Calculated properties

r2SCAN+rVV10 run on EuZn2Sb2 in P-3m1, trigonal finished: ρλ along the worst axis = 214 ×10⁻¹⁶ Ω m², spin polarization of the current = 41 %
r2SCAN meta-GGA run on Ca2Pt4Ga3Ge in P-4m2, tetragonal finished: ρλ along the worst axis = 35.4 ×10⁻¹⁶ Ω m²
r2SCAN meta-GGA run on NiTi3S6 in P-31c, trigonal finished: ρλ along the worst axis = 38.3 ×10⁻¹⁶ Ω m², spin polarization of the current = -28 %
r2SCAN meta-GGA run on MgHf2 in I4/mmm, tetragonal finished: ρλ along the worst axis = 49.0 ×10⁻¹⁶ Ω m²
r2SCAN meta-GGA run on Rh4CuGa3 in Pmmm, orthorhombic finished: ρλ along the worst axis = 16.9 ×10⁻¹⁶ Ω m²
r2SCAN meta-GGA run on La2YAg2 in P21/m, monoclinic finished: ρλ along the worst axis = 26.1 ×10⁻¹⁶ Ω m²
r2SCAN meta-GGA run on NpSi2 in I41/amd finished: ρλ along the worst axis = 20.0 ×10⁻¹⁶ Ω m²
r2SCAN meta-GGA run on CaPt3Al5 in Pnma, orthorhombic finished: ρλ along the worst axis = 34.1 ×10⁻¹⁶ Ω m²
r2SCAN meta-GGA run on NiPd2As2 in Ibam, orthorhombic finished: ρλ along the worst axis = 22.3 ×10⁻¹⁶ Ω m²
r2SCAN+U run on Eu2BiFeO7 in Imma, orthorhombic finished: ρλ along the worst axis = 158 ×10⁻¹⁶ Ω m², spin polarization of the current = 100 %
r2SCAN meta-GGA run on Nb3Fe8Cu in R3m, rhombohedral finished: ρλ along the worst axis = 21.6 ×10⁻¹⁶ Ω m², spin polarization of the current = 16 %
r2SCAN meta-GGA run on Sr8Ca2Ag in Immm, orthorhombic finished: ρλ along the worst axis = 102 ×10⁻¹⁶ Ω m², spin polarization of the current = -13 %
r2SCAN meta-GGA run on LaYMg2 in P4/mmm, tetragonal finished: ρλ along the worst axis = 25.9 ×10⁻¹⁶ Ω m²
r2SCAN meta-GGA run on Ti4AlC2Sb in P-6m2, hexagonal finished: ρλ along the worst axis = 63.9 ×10⁻¹⁶ Ω m²
r2SCAN meta-GGA run on Nb3Fe8In in P3m1, trigonal finished: ρλ along the worst axis = 23.7 ×10⁻¹⁶ Ω m², spin polarization of the current = -10 %
r2SCAN meta-GGA run on Ba3Ag2Al4 in C2/m, monoclinic finished: ρλ along the worst axis = 49.8 ×10⁻¹⁶ Ω m²
r2SCAN meta-GGA run on TiMn3Rh4 in P4/mmm, tetragonal finished: ρλ along the worst axis = 55.4 ×10⁻¹⁶ Ω m²
r2SCAN meta-GGA run on V2FeIr9 in P4/mmm, tetragonal finished: ρλ along the worst axis = 17.8 ×10⁻¹⁶ Ω m²
r2SCAN+U run on Ca2MnAlO6 in P21/c, monoclinic finished: ρλ along the worst axis = 30.7 ×10⁻¹⁶ Ω m², spin polarization of the current = -100 %
r2SCAN meta-GGA run on La2MnNi2 in Immm, orthorhombic finished: ρλ along the worst axis = 32.0 ×10⁻¹⁶ Ω m²
r2SCAN meta-GGA run on La3Zn3Ga8 in C2/m finished: ρλ along the worst axis = 28.9 ×10⁻¹⁶ Ω m²
r2SCAN meta-GGA run on YSc5In2 in Pbam finished: ρλ along the worst axis = 29.5 ×10⁻¹⁶ Ω m², spin polarization of the current = 22 %
r2SCAN meta-GGA run on BaCa3Ir in P63/mmc, hexagonal finished: ρλ along the worst axis = 58.2 ×10⁻¹⁶ Ω m², spin polarization of the current = -9 %
r2SCAN meta-GGA run on CrB-type niobium monoboride finished: ρλ along the worst axis = 19.0 ×10⁻¹⁶ Ω m²